First-principles data

A C atom (bonded to 3 C and Ru; C-C 1.41 to 1.49 Å, C-Ru 2.28 Å) of intact adsorbed (2,4-dimethylpentadienyl)(ethylcyclopentadienyl)ruthenium on RuAl(110) (clean surface) (coverage 1.00 per nm²) was studied in PBEsol ΔSCF on r2SCAN+rVV10 geometries (remark: not checked against measurements; partly dissociated, with a bond stretched by over 18%), where its core-level C 1s binding-energy shift (relative to C bonded to 3 C and Ru in gaseous Ru(EtCp)(dmpd), 1.42, 1.43, 1.50 and 2.23 Å from its heavy neighbours, after adding the adsorbate-free surface's work function) equals -0.63 eV.
Within r2SCAN+rVV10, the reaction O-H* + InMe3 → O-InMe2* + CH4 (first ligand exchange) on (0001) surface of α-Al2O3, hydroxylated with 5.1 terminal and 5.1 bridging OH per nm² (1.37 nm² cell) (remark: not checked against measurements; includes a rearrangement after desorption) is found to have a ΔE for desorption of the volatile product of -0.44 eV.
the clean Rh(100) surface after uptake of 13.9 Cl atoms/nm² (1.15 nm² cell) was studied in r2SCAN+rVV10 (remark: a rebuilt layer, which a real surface needn't reach; its electronic state is in doubt; r2SCAN+rVV10's magnetism here may be an artefact), where its mean net Bader charge before modification, lifted surface Rh atoms bonded to 6 added Cl atoms equals -0.04 e and its post-modification mean Bader charge, lifted surface Rh bonded to 6 added Cl equals 0.97 e.
Li on Ga's site next to a vacancy of O in beta-Ga2O3 [C2/m] (charge +2, spin 1, on the Ga site with 4 O at a mean 1.84 Å and the O site with 3 Ga at a mean 1.91 Å, about Cs symmetry, nucleus: Ga with 6 O at 1.92 to 2.06 Å, 2.02 Å from the atom with the most spin, mean of 2 alike) was studied in hybrid DFT (HSE06) (remark: the isotropic part lacks core polarization), where its isotropic hyperfine parameter a(⁶⁹Ga) equals -26.4 MHz and its b(⁶⁹Ga) (axial hf term, A∥ = a + 2b) equals -0.24 MHz.
An O atom (bonded to 3 In at 2.03 to 2.21 Å) in amorphous In-Zn-O with In:Zn = 5:1 (defect-free, quenched sample 4) was studied in LAK on r2SCAN geometries (remark: such values missed their lab check; a learned potential made the glass), where its ¹⁷O quadrupolar coupling constant C_Q equals 3.21 MHz.
Within optB88-vdW on rev-vdW-DF2 geometries, an ordered monolayer of the carboxylic acid C7HF5O2 (R-COOH → RCOO* + ½ H2, R = pentafluorophenyl) on (0001) face of bare cobalt (3.17 molecules per nm², 2 per cell) (remark: this kind of calculation missed its lab check; such changes were mostly too negative; noisy by about 0.05 eV) is found to have a work function shift ΔΦ on coating of 0.13 eV.
Within RPBE on r2SCAN geometries, Hf at the Nb position in niobium nitride (NbN) [P-6m2, no. 187] (remark: not checked against measurements) is found to have a solution energy of Hf relative to bulk Hf and bulk Nb of -0.29 eV.
Within HSE06 on r2SCAN geometries, an O atom (bonded to 1 In, 1 Ga and 2 Zn; 2.50 Å from the defect) at an O vacancy holding two H (charge 0; as two H on metals; the missing O was bonded to 1 In, 1 Ga and 2 Zn; nearest metals In at 2.1 Å, Zn at 2.1 Å, Zn at 2.1 Å, Ga at 2.5 Å and Zn at 3.4 Å) in amorphous In-Ga-Zn-O (In:Ga:Zn = 1:1:2) (remark: such values missed their lab check; a learned potential made the glass) is found to have a ¹⁷O quadrupolar coupling constant C_Q of -2.82 MHz.
the reaction TaCl5(OH2)(g) + e⁻ → TaCl4(OH2)(g) + Cl⁻(g) was studied in CCSD(T)//ωB97X-D3(BJ) (remark: not checked against measurements), where its thermochemical threshold at 0 K equals 0.14 eV.
Within DFT (r2SCAN), a Si dangling bond (backed by three Si) with added F near the interface of HfO2/SiO2 on Si(001) (model 2) (0.8 Å into the Si from interface 1, the upper (001) face of Si against SiO2) (remark: one site in one model; the site was built around H, so may be tight; a lower structure may be missing; not checked against measurements) is found to have a binding energy (positive = bound) relative to interstitial F located 6.6 Å into the Si, with the Fermi level at the Si valence band maximum of 2.59 eV, a binding energy with respect to the fluorine interstitial 6.6 Å deep in the silicon (positive when bound) for a Fermi level in the middle of the silicon band gap of 2.96 eV and a fluorine binding energy relative to its interstitial position 6.6 Å into the silicon (Fermi energy at the conduction-band minimum of Si, positive if favourable) of 2.87 eV.
Within hybrid DFT (HSE06), W in an interstitial position in magnesium zinc selenide (MgZn3Se4) [P-43m, no. 215] (an ordered alloy) (remark: a lower state may be missing; this method missed its lab check on levels) is found to have a no-phonon line energy for electron trapping by the defect in charge state +3 of 1.70 eV, a d_FC (electron capture, initial charge state +3) of 0.27 eV, a ⟨ħω⟩ (e⁻ capture, initial q = +3) of 25 meV, a Huang–Rhys factor (lower bound) for electron capture in the +3 charge state of 10.9, a classical ΔE_b for nonradiative electron capture at charge +3 of 1.85 eV and an E_em (radiative e⁻ capture, initial charge +3) of 1.42 eV.
Within RPBE//rev-vdW-DF2, Cu(CH3C(O)CHC(CH2)O) adsorbed on Al/Cu-terminated θ-CuAl2(101) (remark: the same calculation in rev-vdW-DF2 missed its lab check; some starts fell apart, so it may be short-lived) is found to have an E_f (vs. Cu(s), CH4(g), H2O(g), H2(g)) of 6.05 eV.
Within r2SCAN with semicore states, an O atom (bonded to 3 Ga at 1.84 to 1.95 Å) in amorphous Ga-Zn-O with Ga:Zn = 2:1 (defect-free, quenched sample 5) (remark: such values missed their lab check; a learned potential made the glass) is found to have a ¹⁷O quadrupolar coupling constant C_Q of 5.90 MHz.
Cu6 cluster adsorbed on clean IrO2(110) (lowest form found, unreacted with the surface) was studied in r2SCAN+rVV10 (remark: this method missed its lab check; the thin slab distorts), where its formation energy per atom relative to the bulk metal equals 0.29 eV, its average energy per atom needed to remove all atoms of the cluster from the surface to vacuum as free atoms equals 3.85 eV, its fragmentation energy into adsorbed clusters of 4 and 2 atoms equals -0.04 eV and its fragmentation energy into adsorbed clusters of 3 and 3 atoms equals 0.72 eV.
gaseous Si(nPr)F3 (name: trifluoro(propyl)silane) was studied in G0W0@ωB97X-D3(BJ)//ωB97X-D3(BJ), where its ionisation energy of occupied level 1, counted from the highest, degenerate levels grouped equals 12.1 eV, its ionisation energy of occupied level 2, counted from the highest, degenerate levels grouped equals 12.8 eV, its ionisation energy of occupied level 3, counted from the highest, degenerate levels grouped equals 12.9 eV, its ionisation energy of occupied level 4, counted from the highest, degenerate levels grouped equals 14.3 eV, its ionisation energy of occupied level 5, counted from the highest, degenerate levels grouped equals 14.4 eV and its ionisation energy of occupied level 6, counted from the highest, degenerate levels grouped equals 15.3 eV.
Ge at the Y position next to H in an interstitial position in cubic O3Y2 [Ia-3, no. 206] (charge 0, C1 symmetry, local vibrational mode: the 2nd highest of 3, a bend or wag of H across its bond to O) was studied in HSE06 at r2SCAN's lattice, where its harmonic vibrational frequency equals 909 1/cm.
Within transition-state theory on RPBE//r2SCAN+rVV10, the etch step (*O)SiCl3 + HCl(g) + H2O(g) → *OH + H2O(g) + SiCl4(g) (HCl breaking the last Si-O back bond, with H2O as the proton's relay; once the site has reacted with 1 HCl) on geminal-silanol-terminated α-quartz SiO2(0001) (9.7 OH nm⁻²) (1.44 nm² cell) (remark: r2SCAN+rVV10 missed its lab check on barriers; a higher saddle may lie on the way; a proton is already shared or passed in the adsorbed state) is found to have a log10(k/s⁻¹) for barrier crossing from the adsorbed state at 25 °C of -9.3.
Within HSE06 ΔSCF on r2SCAN+rVV10 geometries, a surface Hf atom (bonded to 8 O; 2.1 Å below the adsorbate-free surface's top heavy atom) beside reacted F2 (split into 2 × F (on Hf)) on hydroxylated monoclinic HfO2(-111), with 2.3 terminal OH, 2.3 bridging OH and 2.3 H2O per nm² (coverage 0.76 per nm²) (remark: its lab check passed, but had no case like this; other products may be lower; less sure for a transition metal in a compound) is found to have a binding energy offset of the hafnium 4f7/2 photoemission peak from the substrate's own peak of 0.19 eV.
Within HSE06 on r2SCAN geometries, the O atom (of those within 4 Å) whose 1s level changes most at interstitial H (charge -1) in amorphous In-Ga-Zn-O (In:Ga:Zn = 3:2:1) (remark: such values missed their lab check; a learned potential made the glass; some sites aren't minima in HSE06; some sites include a lasting rearrangement of the glass; most sites probably have a lower form) is found to have a mean abs(C_Q) of ¹⁷O over 32 sites of 3.63 MHz, a smallest absolute ¹⁷O NQCC (C_Q) of 32 oxygen sites of 1.29 MHz, a largest absolute ¹⁷O quadrupole coupling constant C_Q among 32 sites of 7.07 MHz, a 1σ width of the distribution of oxygen-17 quadrupolar coupling (C_Q) magnitudes over 32 sites of 1.56 MHz, a mean magnitude of the ¹⁷O quadrupolar coupling constant C_Q over the 7 sites coordinated by 2 In and 1 Ga of 5.34 MHz and a mean magnitude of the ¹⁷O quadrupolar coupling constant C_Q over the 5 sites coordinated by 2 In and 2 Ga of 2.82 MHz.
Within ωB97M-V//r2SCAN+rVV10, the reaction 2 Sb (top layer) → Sb2(g) + a dimer vacancy (desorption of a group V dimer) at the two atoms of one dimer (bare Sb and bare Sb) on clean 2×1 Si(001) with all top-layer sites occupied by antimony (2.36 nm² cell) (remark: not checked against measurements; for the first to leave a perfect terrace; its electronic state is in doubt) is found to have an overall reaction energy, products separated of 5.62 eV.
Ge(110):H, one H on each top Ge atom, after substituting Br for 4.4 H per nm² (1.36 nm² cell) was studied in r2SCAN+rVV10 (remark: from a provisional projection), where its average Br–Ge ICOHP of added Br bonded to 1 Ge equals -5.44 eV and its ICOBI_avg (Br–Ge) for added Br with 1 Br–Ge bonds equals 0.88.
The Ta-S pair (Ta on Cu's site and S on Cu's site) in Cu [Fm-3m] (108-site supercell, 2.46 Å apart, on lattice sites 2.53 Å apart, sharing 4 host neighbours) was studied in DFT (r2SCAN), where its minimum S-Cu distance equals 2.49 Å and its displacement of S from the ideal lattice site equals 0.10 Å.
An O atom (bonded to 1 In and 3 Zn; 3.16 Å from the defect) at an O vacancy holding one H (charge -1; as H on metal; the missing O was bonded to 4 Zn; nearest metals Zn at 1.6 Å, Zn at 1.6 Å, Zn at 1.8 Å, Zn at 2.1 Å and Zn at 3.3 Å) in amorphous In-Zn-O with In:Zn = 1:2 was studied in DFT (r2SCAN) (remark: such values missed their lab check; a learned potential made the glass; it may ionize in a larger cell; metals trap two of the electrons, and in HSE06 such forms are almost never as stable as charge +1), where its ¹⁷O quadrupolar coupling constant C_Q equals -1.64 MHz and its asymmetry parameter η of the electric field gradient tensor equals 0.80.
Cl at the C position next to H in an interstitial position in 4H-CSi (on the quasi-cubic site of C, net spin 0 μB at charge +2 and 1 μB at charge +1) was studied in DD-r2SCAN (remark: from an extrapolated curve; such barriers missed their lab check, and real ones can be far lower), where its classical thermal barrier for hole capture from the 1D configuration-coordinate model, starting charge state +1 equals 1.32 eV.